{"compound": "4H-silicon carbide", "system": "N_C–Va_Si, 4H polytype, charge 0, spin 3/2, on the hexagonal site of C and the quasi-cubic site of Si, about Cs symmetry, nucleus: C with 4 Si at 1.88 to 1.90 Å, 2.92 Å from the atom with the most spin, mean of 3 alike", "method": "DD-PBE0 on HSE06 geometries", "remark": "a state with opposed spins is lower; not HSE06's ground state", "isotropic ¹³C hyperfine coupling constant [MHz]": 6.71, "¹³C anisotropic hyperfine parameter b (A∥ = a + 2b) [MHz]": 1.71, "spin-up minus spin-down electron count in the atom's Voronoi cell [electrons]": 0.046}